Simulation summary

At the r²SCAN level, Ti₂MoAu intermetallic in #123 shows a resistivity × MFP, worst axis of 12.0 ×10⁻¹⁶ Ω m².

According to r²SCAN, Ca2LaRh2 in Immm has a resistivity × MFP, worst axis of 37.0 ×10⁻¹⁶ Ω m².

At the r²SCAN level, Mo3Cr2MnB4 in Amm2 shows a resistivity × MFP, worst axis of 29.3 ×10⁻¹⁶ Ω m².

At the r²SCAN level, ScCrMn intermetallic in #38 shows a resistivity × MFP, worst axis of 51.9 ×10⁻¹⁶ Ω m².

According to r²SCAN, HfZrV4 in F222 has a resistivity × MFP, worst axis of 48.0 ×10⁻¹⁶ Ω m².

At the r²SCAN level, Al₄Si (aluminum silicide) in #87 shows a resistivity × MFP, worst axis of 5.55 ×10⁻¹⁶ Ω m².

At the r²SCAN level, Y3Mg3RhCuAu in P-6 shows a resistivity × MFP, worst axis of 27.1 ×10⁻¹⁶ Ω m².

According to r²SCAN, Y₃Co₂Au intermetallic in #123 has a resistivity × MFP, worst axis of 46.2 ×10⁻¹⁶ Ω m².

At the r²SCAN level, Sr₂UNpN₆ (strontium uranium neptunium nitride) in #12 shows a resistivity × MFP, worst axis of 31.3 ×10⁻¹⁶ Ω m².

According to r²SCAN, ScCo₂P₂ (scandium cobalt phosphide) in #139 has a resistivity × MFP, worst axis of 21.5 ×10⁻¹⁶ Ω m².

According to r²SCAN, Mg2RhPd in P4/mmm has a resistivity × MFP, worst axis of 15.9 ×10⁻¹⁶ Ω m².

At the r²SCAN level, FeRh₄PdGa₂ intermetallic in #123 shows a resistivity × MFP, worst axis of 21.3 ×10⁻¹⁶ Ω m² and a degree of spin polarization of the current of 59 %.